trigonal indium bismuth selenide InBiSe (P3m1), under biaxial strain of +1.6% in the (0001) plane by PBE+D3(BJ) → DOS near E_F (about ±0.4 eV) 0.527 states/eV per atom